Relaxed structures from a DFT study of Al(C2H5)F adsorbed on Al-terminated NiAl(100)

They can include metastable forms and reference structures, such as a clean host or a free molecule. Learned potentials proposed many of the starting structures, and made any amorphous part.

A slab (Al49C2FH5Ni36), relaxed in rev-vdW-DF2 with the first 48 atoms held:
93
Lattice="10.3862 0 0 -3.9947 9.5872 0 0 0 27.5" pbc="T T F"
Al 1.997 0.4 6
Al 5.992 1.198 6
Al -0.399 1.997 6
Al 3.595 2.796 6
Al 7.59 3.595 6
Al 1.198 4.394 6
Al 5.193 5.193 6
Al -1.198 5.992 6
Al 2.796 6.791 6
Al 6.791 7.59 6
Al 0.399 8.389 6
Al 4.394 9.188 6
Ni 0 0 7.44
Ni 3.995 0.799 7.44
Ni 7.989 1.598 7.44
Ni 1.598 2.397 7.44
Ni 5.593 3.196 7.44
Ni -0.799 3.995 7.44
Ni 3.196 4.794 7.44
Ni 7.19 5.593 7.44
Ni 0.799 6.392 7.44
Ni 4.794 7.19 7.44
Ni -1.598 7.989 7.44
Ni 2.397 8.788 7.44
Al 1.997 0.4 8.881
Al 5.992 1.198 8.881
Al -0.399 1.997 8.881
Al 3.595 2.796 8.881
Al 7.59 3.595 8.881
Al 1.198 4.394 8.881
Al 5.193 5.193 8.881
Al -1.198 5.992 8.881
Al 2.796 6.791 8.881
Al 6.791 7.59 8.881
Al 0.399 8.389 8.881
Al 4.394 9.188 8.881
Ni 0 0 10.321
Ni 3.995 0.799 10.321
Ni 7.989 1.598 10.321
Ni 1.598 2.397 10.321
Ni 5.593 3.196 10.321
Ni -0.799 3.995 10.321
Ni 3.196 4.794 10.321
Ni 7.19 5.593 10.321
Ni 0.799 6.392 10.321
Ni 4.794 7.19 10.321
Ni -1.598 7.989 10.321
Ni 2.397 8.788 10.321
Al 1.997 0.392 11.752
Al 6.011 1.216 11.771
Al -0.392 1.98 11.773
Al 3.611 2.813 11.766
Al 7.592 3.578 11.778
Al 1.213 4.397 11.779
Al 5.156 5.194 11.755
Al -1.2 5.985 11.761
Al 2.787 6.797 11.795
Al 6.773 7.602 11.775
Al 0.406 8.377 11.762
Al 4.394 9.193 11.792
Ni 7.131 5.58 13.122
Ni 4.015 0.801 13.183
Ni 1.643 2.361 13.194
Ni -0.8 3.999 13.187
Ni -1.604 7.965 13.168
Ni 2.357 8.839 13.249
Ni 8.026 1.619 13.315
Ni 5.623 3.239 13.282
Ni 3.181 4.805 13.329
Ni 0.751 6.372 13.304
Ni 4.817 7.18 13.294
Ni -3.973 9.572 13.298
Al 2.044 0.379 14.604
Al 5.987 1.241 14.617
Al -0.335 2.015 14.616
Al 3.601 2.758 14.594
Al 1.176 4.349 14.631
Al 5.165 5.196 14.63
Al -1.273 5.977 14.646
Al 2.76 6.842 14.607
Al 0.351 8.401 14.609
Al 4.389 9.172 14.623
Al 7.668 3.626 14.716
Al 6.871 7.591 14.711
F 5.465 5.248 16.431
Al 7.313 5.623 16.639
H -0.607 5.158 18.486
H -0.911 6.902 18.474
C 7.65 5.685 18.582
C -1.257 5.946 18.9
H 7.317 4.731 19.027
H 7.012 6.47 19.024
H -1.068 5.986 19.985

A slab (Al49C2FH5Ni36), relaxed in rev-vdW-DF2 with the first 48 atoms held:
93
Lattice="10.3862 0 0 -3.9947 9.5872 0 0 0 27.5" pbc="T T F"
Al 1.997 0.4 6
Al 5.992 1.198 6
Al -0.399 1.997 6
Al 3.595 2.796 6
Al 7.59 3.595 6
Al 1.198 4.394 6
Al 5.193 5.193 6
Al -1.198 5.992 6
Al 2.796 6.791 6
Al 6.791 7.59 6
Al 0.399 8.389 6
Al 4.394 9.188 6
Ni 0 0 7.44
Ni 3.995 0.799 7.44
Ni 7.989 1.598 7.44
Ni 1.598 2.397 7.44
Ni 5.593 3.196 7.44
Ni -0.799 3.995 7.44
Ni 3.196 4.794 7.44
Ni 7.19 5.593 7.44
Ni 0.799 6.392 7.44
Ni 4.794 7.19 7.44
Ni -1.598 7.989 7.44
Ni 2.397 8.788 7.44
Al 1.997 0.4 8.881
Al 5.992 1.198 8.881
Al -0.399 1.997 8.881
Al 3.595 2.796 8.881
Al 7.59 3.595 8.881
Al 1.198 4.394 8.881
Al 5.193 5.193 8.881
Al -1.198 5.992 8.881
Al 2.796 6.791 8.881
Al 6.791 7.59 8.881
Al 0.399 8.389 8.881
Al 4.394 9.188 8.881
Ni 0 0 10.321
Ni 3.995 0.799 10.321
Ni 7.989 1.598 10.321
Ni 1.598 2.397 10.321
Ni 5.593 3.196 10.321
Ni -0.799 3.995 10.321
Ni 3.196 4.794 10.321
Ni 7.19 5.593 10.321
Ni 0.799 6.392 10.321
Ni 4.794 7.19 10.321
Ni -1.598 7.989 10.321
Ni 2.397 8.788 10.321
Al -0.399 2 11.75
Al 2.011 0.392 11.757
Al 5.99 1.189 11.784
Al 3.599 2.801 11.763
Al 7.604 3.594 11.776
Al 1.186 4.404 11.774
Al 5.215 5.2 11.779
Al -1.197 5.988 11.792
Al 2.782 6.826 11.756
Al 6.785 7.567 11.766
Al 0.394 8.395 11.795
Al 4.38 9.171 11.766
Ni 3.202 4.858 13.127
Ni 8.031 1.572 13.204
Ni 1.607 2.391 13.156
Ni 5.571 3.208 13.205
Ni -1.653 8.001 13.24
Ni 6.392 9.566 13.173
Ni 3.979 0.851 13.307
Ni -0.774 3.976 13.294
Ni 7.2 5.56 13.309
Ni 0.828 6.37 13.301
Ni 4.775 7.156 13.275
Ni 2.377 8.804 13.337
Al 1.958 0.426 14.609
Al 6.01 1.245 14.632
Al -0.363 1.959 14.606
Al 7.599 3.536 14.613
Al -1.176 5.999 14.628
Al 2.795 6.816 14.628
Al 6.76 7.588 14.613
Al 0.337 8.401 14.608
Al 4.431 9.197 14.596
Al 3.557 2.871 14.657
Al 1.248 4.311 14.674
Al 5.227 5.134 14.736
F 2.815 6.491 16.419
Al 3.404 4.692 16.665
H 1.065 3.881 18.606
C 3.185 4.451 18.611
H 1.336 5.617 18.827
H 3.566 3.451 18.881
C 1.731 4.62 19.079
H 3.841 5.177 19.122
H 1.634 4.497 20.17

A slab (Al49C2FH5Ni36), relaxed in rev-vdW-DF2 with the first 48 atoms held:
93
Lattice="10.3862 0 0 -3.9947 9.5872 0 0 0 27.5" pbc="T T F"
Al 1.997 0.4 6
Al 5.992 1.198 6
Al -0.399 1.997 6
Al 3.595 2.796 6
Al 7.59 3.595 6
Al 1.198 4.394 6
Al 5.193 5.193 6
Al -1.198 5.992 6
Al 2.796 6.791 6
Al 6.791 7.59 6
Al 0.399 8.389 6
Al 4.394 9.188 6
Ni 0 0 7.44
Ni 3.995 0.799 7.44
Ni 7.989 1.598 7.44
Ni 1.598 2.397 7.44
Ni 5.593 3.196 7.44
Ni -0.799 3.995 7.44
Ni 3.196 4.794 7.44
Ni 7.19 5.593 7.44
Ni 0.799 6.392 7.44
Ni 4.794 7.19 7.44
Ni -1.598 7.989 7.44
Ni 2.397 8.788 7.44
Al 1.997 0.4 8.881
Al 5.992 1.198 8.881
Al -0.399 1.997 8.881
Al 3.595 2.796 8.881
Al 7.59 3.595 8.881
Al 1.198 4.394 8.881
Al 5.193 5.193 8.881
Al -1.198 5.992 8.881
Al 2.796 6.791 8.881
Al 6.791 7.59 8.881
Al 0.399 8.389 8.881
Al 4.394 9.188 8.881
Ni 0 0 10.321
Ni 3.995 0.799 10.321
Ni 7.989 1.598 10.321
Ni 1.598 2.397 10.321
Ni 5.593 3.196 10.321
Ni -0.799 3.995 10.321
Ni 3.196 4.794 10.321
Ni 7.19 5.593 10.321
Ni 0.799 6.392 10.321
Ni 4.794 7.19 10.321
Ni -1.598 7.989 10.321
Ni 2.397 8.788 10.321
Al 1.999 0.41 11.784
Al 5.979 1.205 11.757
Al -0.386 2.015 11.765
Al 3.602 2.79 11.795
Al 7.597 3.619 11.767
Al 1.212 4.36 11.756
Al 5.193 5.197 11.792
Al -1.22 5.985 11.779
Al 2.809 6.781 11.774
Al 6.776 7.591 11.775
Al 0.395 8.384 11.763
Al 4.393 9.184 11.75
Ni 0.795 6.329 13.126
Ni 10.343 0.026 13.203
Ni 7.988 1.619 13.173
Ni 5.649 3.183 13.241
Ni -1.579 7.979 13.202
Ni 2.386 8.791 13.158
Ni 4.008 0.748 13.307
Ni 1.618 2.382 13.335
Ni -0.779 4.031 13.275
Ni 3.168 4.814 13.299
Ni 7.183 5.626 13.311
Ni 4.768 7.209 13.296
Al 1.978 0.354 14.632
Al 6.031 1.17 14.608
Al -0.437 1.988 14.595
Al 3.658 2.784 14.608
Al 7.623 3.599 14.614
Al 1.202 4.369 14.627
Al 5.171 5.186 14.628
Al 6.782 7.65 14.613
Al 4.358 9.226 14.606
Al -1.228 6.054 14.735
Al 2.748 6.872 14.68
Al 0.434 8.314 14.655
F 1.174 4.688 16.419
Al 0.612 6.494 16.662
C 0.797 6.727 18.612
H 2.953 7.137 18.668
H 2.545 5.428 18.892
H 0.483 7.754 18.867
H 0.073 6.054 19.106
C 2.22 6.454 19.125
H 2.293 6.578 20.218

A slab (Al49C2FH5Ni36), relaxed in rev-vdW-DF2 with the first 48 atoms held:
93
Lattice="10.3862 0 0 -3.9947 9.5872 0 0 0 27.5" pbc="T T F"
Al 1.997 0.4 6
Al 5.992 1.198 6
Al -0.399 1.997 6
Al 3.595 2.796 6
Al 7.59 3.595 6
Al 1.198 4.394 6
Al 5.193 5.193 6
Al -1.198 5.992 6
Al 2.796 6.791 6
Al 6.791 7.59 6
Al 0.399 8.389 6
Al 4.394 9.188 6
Ni 0 0 7.44
Ni 3.995 0.799 7.44
Ni 7.989 1.598 7.44
Ni 1.598 2.397 7.44
Ni 5.593 3.196 7.44
Ni -0.799 3.995 7.44
Ni 3.196 4.794 7.44
Ni 7.19 5.593 7.44
Ni 0.799 6.392 7.44
Ni 4.794 7.19 7.44
Ni -1.598 7.989 7.44
Ni 2.397 8.788 7.44
Al 1.997 0.4 8.881
Al 5.992 1.198 8.881
Al -0.399 1.997 8.881
Al 3.595 2.796 8.881
Al 7.59 3.595 8.881
Al 1.198 4.394 8.881
Al 5.193 5.193 8.881
Al -1.198 5.992 8.881
Al 2.796 6.791 8.881
Al 6.791 7.59 8.881
Al 0.399 8.389 8.881
Al 4.394 9.188 8.881
Ni 0 0 10.321
Ni 3.995 0.799 10.321
Ni 7.989 1.598 10.321
Ni 1.598 2.397 10.321
Ni 5.593 3.196 10.321
Ni -0.799 3.995 10.321
Ni 3.196 4.794 10.321
Ni 7.19 5.593 10.321
Ni 0.799 6.392 10.321
Ni 4.794 7.19 10.321
Ni -1.598 7.989 10.321
Ni 2.397 8.788 10.321
Al 2.011 0.403 11.78
Al 5.955 1.2 11.755
Al -0.401 1.99 11.761
Al 3.587 2.802 11.795
Al 7.572 3.607 11.775
Al 1.206 4.382 11.762
Al 5.193 5.198 11.792
Al -1.199 5.984 11.752
Al 2.815 6.809 11.77
Al 6.798 7.573 11.774
Al 0.414 8.406 11.766
Al 4.396 9.17 11.778
Ni 7.93 1.584 13.122
Ni -0.003 0.006 13.189
Ni -0.804 3.971 13.168
Ni 3.157 4.844 13.248
Ni 0.82 6.394 13.182
Ni -1.553 7.954 13.195
Ni 3.979 0.81 13.33
Ni 1.549 2.379 13.304
Ni 5.617 3.184 13.295
Ni 7.213 5.576 13.299
Ni 4.83 7.21 13.315
Ni 2.426 8.829 13.281
Al 1.973 0.355 14.631
Al 5.964 1.2 14.629
Al -0.474 1.984 14.648
Al 3.559 2.848 14.607
Al 1.151 4.408 14.609
Al 5.188 5.176 14.624
Al -1.151 5.972 14.604
Al 2.791 6.832 14.617
Al 6.854 7.607 14.616
Al 0.405 8.351 14.594
Al 7.672 3.594 14.709
Al 4.47 9.214 14.719
F 6.262 1.258 16.43
Al 8.116 1.605 16.641
H 0.156 1.039 18.52
H -0.07 2.795 18.5
C 8.437 1.661 18.587
C -0.464 1.856 18.924
H 8.057 0.724 19.029
H 7.829 2.474 19.02
H -0.287 1.892 20.011

A slab (Al49C2FH5Ni36), relaxed in rev-vdW-DF2 with the first 48 atoms held:
93
Lattice="10.3862 0 0 -3.9947 9.5872 0 0 0 27.5" pbc="T T F"
Al 1.997 0.4 6
Al 5.992 1.198 6
Al -0.399 1.997 6
Al 3.595 2.796 6
Al 7.59 3.595 6
Al 1.198 4.394 6
Al 5.193 5.193 6
Al -1.198 5.992 6
Al 2.796 6.791 6
Al 6.791 7.59 6
Al 0.399 8.389 6
Al 4.394 9.188 6
Ni 0 0 7.44
Ni 3.995 0.799 7.44
Ni 7.989 1.598 7.44
Ni 1.598 2.397 7.44
Ni 5.593 3.196 7.44
Ni -0.799 3.995 7.44
Ni 3.196 4.794 7.44
Ni 7.19 5.593 7.44
Ni 0.799 6.392 7.44
Ni 4.794 7.19 7.44
Ni -1.598 7.989 7.44
Ni 2.397 8.788 7.44
Al 1.997 0.4 8.881
Al 5.992 1.198 8.881
Al -0.399 1.997 8.881
Al 3.595 2.796 8.881
Al 7.59 3.595 8.881
Al 1.198 4.394 8.881
Al 5.193 5.193 8.881
Al -1.198 5.992 8.881
Al 2.796 6.791 8.881
Al 6.791 7.59 8.881
Al 0.399 8.389 8.881
Al 4.394 9.188 8.881
Ni 0 0 10.321
Ni 3.995 0.799 10.321
Ni 7.989 1.598 10.321
Ni 1.598 2.397 10.321
Ni 5.593 3.196 10.321
Ni -0.799 3.995 10.321
Ni 3.196 4.794 10.321
Ni 7.19 5.593 10.321
Ni 0.799 6.392 10.321
Ni 4.794 7.19 10.321
Ni -1.598 7.989 10.321
Ni 2.397 8.788 10.321
Al 2.004 0.403 11.761
Al 6.011 1.198 11.772
Al -0.421 2.01 11.775
Al 3.609 2.799 11.777
Al 7.581 3.596 11.791
Al 1.183 4.426 11.753
Al 5.183 5.17 11.773
Al -1.209 6 11.794
Al 2.79 6.769 11.765
Al 6.805 7.592 11.766
Al 0.404 8.371 11.777
Al 4.405 9.191 11.753
Ni 1.577 2.452 13.122
Ni 0.028 0.028 13.18
Ni 3.998 0.79 13.182
Ni 4.802 7.172 13.19
Ni 2.451 8.759 13.187
Ni 8.007 1.587 13.295
Ni 5.582 3.15 13.314
Ni -0.787 3.981 13.287
Ni 3.165 4.745 13.283
Ni 7.125 5.615 13.255
Ni 0.786 6.397 13.323
Ni -1.591 8.047 13.309
Al 6 1.131 14.617
Al 7.597 3.609 14.621
Al 1.18 4.414 14.623
Al 5.147 5.176 14.62
Al -1.257 6.007 14.604
Al 2.833 6.799 14.592
Al 6.766 7.638 14.61
Al 0.442 8.422 14.631
Al 4.429 9.155 14.6
Al 1.993 0.481 14.655
Al -0.39 1.931 14.725
Al 3.585 2.705 14.7
F 1.271 4.124 16.416
Al 1.516 2.247 16.658
C 1.73 2.111 18.615
H 3.803 2.826 18.745
H 1.959 1.059 18.86
H 2.592 4.101 18.955
H 0.754 2.327 19.083
C 2.813 3.046 19.177
H 2.907 2.956 20.271
